{"formula": "silicon atom hopping along the O-Si⁴⁺-O linkage at a rough interface between Si(001) and SiO₂ (around site 22, Si-O-Si bond angles of 145° and 130°)", "xc": "HSE06", "formation energy relative to the atom in crystalline Si [eV]": 4.79}